HfZrTi2N2 (space group Cmmm, orthorhombic) by GGA-PBEsol → incompressibility 206 GPa
LaYTa2O8 (space group P2, monoclinic), neutral v_Ta (site 1 of 2), cell size N_atoms = 24 by GGA-PBE → average outward displacement of the defect's nearest neighbors 0.207 Å, displacement d_max of the most displaced host atom 0.402 Å
Y8Cl7F, sheet by GGA-PBEsol (remark: doubtful: it includes the strain energy of another functional's geometry) → ΔE_mix vs. isostructural 2D YCl and 2D YF -3.881 meV atom⁻¹
diamond-cubic Ge (space group Fd-3m, cubic), (001) face, H-passivated thin film, t = 13.0 Å by GGA-PBE → slab thickness between the outermost non-H nuclei 11.40 Å, smallest separation between two non-hydrogen atoms 2.473 Å